Formula, Space group, System, Method, Remark, Result
"α-cristobalite SiO2(101), θ(F) = 4.9 nm⁻²", -, "ligand transfer F* + Ga(CH3)3 → CH3* + GaF(CH3)2, which hands CH3 to a top Si atom (originally bonded to 3 O and 1 F), lateral cell area of 1.63 nm²", r2SCAN+rVV10, -, d(C–Si) of the new bond in the product 1.83 angstrom
fourth transition state in the aqueous cleavage of the Si-O bond of Si(OPO(OH)2)(OSiH3)2-OSiH3 (a cluster model of SiO2) by water, -, "3 further explicit waters, in pure water, associative path; at this point: Si-O breaks", ωB97M-V/SMD//B3LYP-D4, -, Si(central)–O(leaving) Wiberg index 0.20; intrinsic atomic orbital (IAO) charge on the Si center 1.90 e; IAO partial charge of the leaving oxygen atom -0.87 e
pristine Ru(0001), -, "reaction Ru(EtCp)2 → C14H17Ru* + H* (by C-H scission; Ru(EtCp)2 = bis(ethylcyclopentadienyl)ruthenium) at a full inhibitor layer of diethyl disulfide (bound by Et2S2 → 2 C2H5S*; 2.5 per nm²), lateral cell area: 1.57 nm²", optB88-vdW//r2SCAN+rVV10, "not checked against measurements; the inhibitors move aside, over an unknown barrier", reaction energy from the separated reactants to the adsorbed products -0.12 eV
B4 zinc monoxide, -, "Sn_Zn, charge +1, spin 1/2, about C3v symmetry, nucleus: Sn with 4 O at 2.01 to 2.02 Å, part of the defect and with the most spin", DD-PBE0 on HSE06 geometries, probably depends on the cell's size; the isotropic part lacks core polarization, a_iso(¹¹⁹Sn) -8421 MHz; A_dip(¹¹⁹Sn) (A∥ = A_iso + 2A_dip) -0.76 MHz
second transition state in the aqueous cleavage of the Si-O bond of SiF3-OSi(NH2)3 (a cluster model of silicon oxynitride) by HF with H3O⁺, -, "3 further explicit waters, etchant at 1 mol/L, its parts already together, associative path; at this point: Si-O forms", B3LYP-D4/C-PCM, -, distance between the central Si and the leaving O 1.678 angstrom; magnitude of the imaginary vibrational frequency 76 1/cm; d(Si–O) of the forming bond 3.071 angstrom; ∠(incoming group···central atom–leaving group) 73 deg
ethylenediamine-mediated hydrolysis of the Si–O linkage in the SiO2 model compound Si(OSiH3)F2-OSiH3 under aqueous conditions, -, "associative pathway, 3 additional explicit waters, etchant concentration 1 mol/L", r2SCAN-D4/SMD//B3LYP-D4, "this method missed its lab check; in ωB97M-V/SMD it lies below a neighboring minimum, so is no barrier from that side", ΔG(separated reactants → H-transfer TS3) at 25 °C -30.3 kJ/mol
amorphous form of InGaZnO4, -, "O atom (bonded to 1 In, 1 Ga and 1 Zn; 3.03 Å from the defect) at an O vacancy holding one H (charge +1; as H on metal; the missing O was bonded to 3 In and 1 Zn; nearest metals In at 2.1 Å, In at 2.3 Å, In at 2.4 Å, Zn at 2.4 Å and Zn at 3.0 Å)", r²SCAN, "not checked against measurements; a learned potential made the glass; without the cell's charged background, about 0.2 eV higher per unit of positive charge; with the core hole its sign may differ", "ΔE_B(O 1s, initial state) with respect to the pristine-film O average -0.38 eV; O 1s binding energy shift in the initial-state approximation, relative to the same atom without the defect 0.01 eV"
amorphous Al2O3 with 7.2 F per nm², -, "surface Al atom (bonded to F and 3 O; 1.6 Å below the adsorbate-free surface's top heavy atom) beside intact adsorbed AlMe2Cl, coverage 0.90 per nm²", r2SCAN ΔSCF on r2SCAN+rVV10 geometries, "its lab check passed, but had no case like this; one small patch, and a learned potential made the glass; the surface is metastable, as it has a lower form; a bond of the surface opens", Al 2p3/2 binding energy shift relative to the substrate peak -0.13 eV; initial-state term of ΔE_B(Al 2p3/2) relative to the substrate line -0.53 eV; core-hole screening contribution to the Al 2p3/2 BE shift relative to the substrate signal 0.40 eV
dangling bond of Ge3≡Ge• type near the Ge(001)/GeO2 interface, -, "1.5 Å into the Ge from interface 2, total charge +1, reaction: Ge-H + H on an anion → bare Ge + H2", HSE06 + transition-state theory with a kT/h prefactor, one path at one site in one model; the reactants have a lower arrangement; not checked against measurements, log10(k_f/s⁻¹) with zero-point energy correction at 125 °C 2.6; log10(k_f/s⁻¹) with zero-point energy correction at 400 °C 7.1
reaction H2O2 + Si(OH)2(GeH3)2 → Si(OH)2(OOH)(GeH3) + GeH4 in aqueous solution, -, "undissociated species, c = 1 mol/L, pure H2O as implicit solvent only", PBE0-D3(BJ)/SMD//B3LYP-D4, checked against only a few measurements, Gibbs free energy change for the reaction at 25 °C -69.9 kJ/mol
"gaseous 2,4-dimethyl-1,3-pentadiene (Hdmpd)", -, "C atom (bonded to 2 H and C), isolated molecule", r2SCAN ΔSCF on r2SCAN+rVV10 geometries, -, "C 1s binding energy (referenced to the vacuum level, calibrated to one measured line) 289.38 eV; C 1s CLS relative to C coordinated to 4 H in an isolated CH4 molecule -1.46 eV; initial-state contribution to the C 1s core-level shift relative to C bonded to 4 H in gas-phase CH4 0.09 eV; C 1s core-level shift minus its initial-state part, relative to C bonded to 4 H in gas-phase CH4 -1.55 eV"
gas-phase reaction CH2ICHO → CH2CHO + I, -, -, RPBE//PBE0-D3(BJ), -, ΔH_rxn at 298 K 168.6 kJ/mol
pristine Pt(111) surface, -, "etch step HF(g) → F (on 1 Pt) + H (on 1 Pt) (HF breaking its H-F bond), lateral cell area of 1.07 nm²", rev-vdW-DF2//r2SCAN+rVV10, not checked against measurements; its electronic state is in doubt, adsorption energy before reaction (negative if bound) -0.15 eV; ΔE_rxn (separated reactants → product) 0.38 eV
lone silver adatom on monolayer WSe2, -, -, transition-state theory on rev-vdW-DF2 with r2SCAN+rVV10's prefactor, "the same calculation in r2SCAN+rVV10 missed its lab check on barriers; only a scale, as the barrier is under 3 kT", "rate constant k_hop(25 °C) per path, easiest direction 9.2e+10 s⁻¹; rate constant k_hop(100 °C) per path, easiest direction 1.4e+11 s⁻¹; rate constant k_hop(250 °C) per path, easiest direction 2.4e+11 s⁻¹; rate constant k_hop(400 °C) per path, easiest direction 3.2e+11 s⁻¹"
the gas-phase ligand exchange RuOF4 + Si2H6 → RuH(O)F3 + SiH3SiH2F, -, -, PW6B95-D3(BJ)//ωB97X-D3(BJ), "not checked against measurements; a species has a lower, rearranged form", heat of reaction ΔH at 298 K -151.0 kJ/mol
La2B3Br, P-6m2, r2SCAN structure, HSE06 + Boltzmann transport with a constant mean free path, the same calculation in r2SCAN missed its lab check; the mean Hall coefficient's sign depends on the scattering that is assumed, "weak-field ordinary Hall coefficient at 295 K with the magnetic field along the a axis -8.00 ×10⁻¹⁰ m³/C; ordinary Hall coefficient R_0 in the low-field limit (T = 295 K, H ∥ c, negative for electrons) 6.77 ×10⁻¹⁰ m³/C; ordinary ⟨R_H⟩ (295 K, B → 0, orientation average) -3.08 ×10⁻¹⁰ m³/C"
protonolysis reaction AlF3(g) + N2H4(g) → Al(NH2NH)F2(g) + HF(g), -, -, collision-limit rate theory on PBE0-D3(BJ)//ωB97X-D3(BJ), "the same calculation in ωB97M-V missed its lab check on rates; no saddle was found, and the real rate may be far lower; the pair may be trapped as a complex", log10 of an upper limit on the rate constant (cm³ molecule⁻¹ s⁻¹) at 100 °C in the high-pressure limit -18.3; log10 of an upper limit on the rate constant (cm³ molecule⁻¹ s⁻¹) at 200 °C in the high-pressure limit -16.4; log10 of an upper limit on the rate constant (cm³ molecule⁻¹ s⁻¹) at 300 °C in the high-pressure limit -15.1; log10 of an upper limit on the rate constant (cm³ molecule⁻¹ s⁻¹) at 400 °C in the high-pressure limit -14.2
near-interfacial O_i defect in an a-Al2O3/a-InGaZn4O7 stack, -, "0.6 Å from interface 2 on the amorphous InGaZn4O7 side, bonds to 1 In, 1 O, 1 Zn in charge state 0 and to 1 Al, 2 In, 1 Zn in charge state -2", HISS, one site in one model; a metastable level in HSE06; not converged with the cell's size; the same calculation in HSE06 missed its lab check, -1/-2 trap level above the valence band edge of amorphous InGaZn4O7 1.91 eV
gas-phase reaction B2H6 → 2 BH3, -, -, ωB97M-V//PBE0-D3(BJ), not checked against measurements, enthalpy of dissociation at 298 K 165.6 kJ/mol; Gibbs free energy of reaction at 298 K and 1 bar 123 kJ/mol; Gibbs free energy of reaction at 500 K and 1 bar 93 kJ/mol; Gibbs free energy of reaction at 700 K and 1 bar 63 kJ/mol
an O vacancy near the interface of Al2O3 on Al0.25Ga0.75N(0001), -, "0.8 Å into the amorphous Al2O3 from interface 1, the Ga face, (0001), of Al0.25Ga0.75N against Al2O3, total charge +1, reaction: H in the O vacancy → the vacancy + H on a nearby anion", r²SCAN, one path at one site in one model; not checked against measurements, "E_a (forward) 1.98 eV; barrier height for the reverse reaction 0.60 eV; reaction energy, ΔE 1.38 eV"
gas-phase abstraction Ir(EtCp)(cod) + H → Ir(cyclo[C(CH2CH2)CHCHCHCH])(cod) + H2, -, "cod: 1,5-cyclooctadiene", r2SCAN-D4//ωB97X-D3(BJ), the same calculation in ωB97M-V missed its lab check on activation energies, activation enthalpy at 298 K relative to the separated reactants on the doublet surface 8.4 kJ/mol
"shorted PbTiO3-based FeCAP (P4mm phase, (001) orientation) with Pd(001) electrodes", -, "17 cation planes thick, ending in PbO, fcc Pd strained to fit the film, abrupt single-domain model", r2SCAN+rVV10, not checked against measurements, "lower principal misfit strain in the electrode fitted to the film (+ tensile, − compressive) -0.5 %; first principal strain ε_1 of the electrode lattice-matched to the film (tension positive) -0.5 %"
isolated neutral Na–Tl atom pair, -, "lowest electronic state found, head-on collision, vs. center-of-mass energy", scalar-relativistic LDA, "not checked against measurements; lacks spin-orbit coupling, which matters here", distance of closest approach at 1 eV 2.124 angstrom; distance of closest approach at 3 eV 1.905 angstrom; distance of closest approach at 10 eV 1.597 angstrom; distance of closest approach at 30 eV 1.315 angstrom; distance of closest approach at 100 eV 1.033 angstrom
polar Pca2₁ phase of Hf0.5Zr0.5O2 with 12.5 cat.% Y and compensating vacancies on 3.12% of O sites, -, "fully relaxed, one Hf14Zr14Y4O62 special quasirandom structure (SQS), single-domain, x_1 along the long axis and x_3 along P, with P referenced to fluorite", LDA, not checked against measurements; functionals disagree widely, piezoelectric stress constant e33 -0.75 C m⁻²